scalar-relativistic r2SCAN run on an isolated pair of neutral In and Cs atoms, lowest electronic state found, relative to the separate atoms (remark: not checked against measurements) finished: interaction potential at an internuclear distance of 0.35 Å = 9704.4 eV, interaction potential at an internuclear distance of 0.4 Å = 6792.5 eV, interaction potential at an internuclear distance of 0.45 Å = 4904.4 eV, interaction potential at an internuclear distance of 0.5 Å = 3623.0 eV, interaction potential at an internuclear distance of 0.6 Å = 2034.6 eV, interaction potential at an internuclear distance of 0.7 Å = 1200.8 eV